Simulation summary

CuRuO$_2$ in R$\bar{3}$m, rhombohedral, (01$\bar{1}$2)-oriented surface by DFT (LDA) => vacuum work function 4.41 eV
MgAl$_2$C$_2$ in P6$_3$mc, hexagonal by DFT-r2SCAN => electronic part of the relative permittivity at the r²SCAN level 7.31
La$_3$RhC$_4$ in C2/m, monoclinic, (20$\bar{1}$)-oriented surface by DFT-r2SCAN => vacuum work function 2.85 eV
Ta(SeO3)F3 in P3, (0001) surface by r²SCAN+rVV10 (remark: may be polar) => surface energy σ 0.71 J/m^2
sillenite Bi$_{12}$TiO$_{20}$ by DFT-r2SCAN => magnetic moment per atom 0.00 Bohr magnetons per atom
chalcopyrite BeGeN$_2$ by TASK => computed energy difference ΔE$_g$ between the smallest direct and fundamental band gaps in TASK 0.07 eV
GeSb$_6$Te$_4$ in R$\bar{3}$m, rhombohedral, NM calculation by r²SCAN+rVV10 => formation energy from the elements -0.06 eV/atom
LiBaLaWO$_6$ in Pc, monoclinic, ion: Li, by: vacancy, directions: 1 by a learned potential (on structures that it relaxed and DFT didn't) => ML-potential V_Li hopping barrier E$_{mig}$ for the easiest percolating pathway 3.00 eV